When the band of the antisymmetric C-H stretch of CH3 bonded to N (the lower in wavenumber of 2 such; 3 modes per cell) at the reacting site after the step N-H* + Hf(NMe2)4 → N-Hf(NMe2)3* + HNMe2 on β-Si3N4(0001) surface terminated with 6.0 NH2 and 6.0 NH per nm² (1.5 nm² cell) is calculated with rev-vdW-DF2 (remark: the product may have lower forms), the mean length of the bonds involved in the stretch is 1.113 Å. When an N atom (in H2MgN; bonded to 2 H and Mg) of the adsorbed product of the step O-Mg(C5H5)* + NH3 → O-Mg(NH2)* + CpH (earlier: MgCp2 binds at O-H and loses Cp as CpH) on low-cristobalite SiO2 (101) facet terminated by single silanols at 4.9/nm² (coverage 0.61 per nm²) is calculated with r2SCAN ΔSCF on r2SCAN+rVV10 geometries (remark: its lab check passed, but had no case like this; the product may have lower forms), the N 1s XPS binding energy referred to the vacuum level of the surface before adsorption and calibrated to a single measured peak is 402.34 eV. We ran B2GP-PLYP-D3(BJ)//ωB97X-D3(BJ) on the gas-phase ion-pair formation e⁻ + Al(iPr)3 → Al(iPr)2⁺ + iPr⁻ + e⁻ (remark: not checked against measurements) and found that its thermodynamic threshold energy at 0 K is 9.20 eV. We ran r2SCAN-D4//ωB97X-D3(BJ) on the dissociation of gaseous SbH into Sb and H atoms (remark: not checked against measurements) and found that its D_0 is 2.53 eV.